DFT results

r2SCAN+rVV10 predicts that the etch step CF4(g) → CF3 (on 1 Si) + F (on 1 Si), with the surface's Si-Si parted (CF4 breaking its C-F bond) on bare Si(111)-(2×2) with adatoms and rest atoms (1.54 nm² supercell) has a zero-point correction to the activation barrier from the adsorbed state of -0.05 eV, a ΔZPE of the transition state relative to the separated reactants of -0.04 eV, a ZPE correction to E_ads before reaction of 0.01 eV and a reaction ZPE change, ΔZPE_rxn (product minus separated reactants) of 0.00 eV.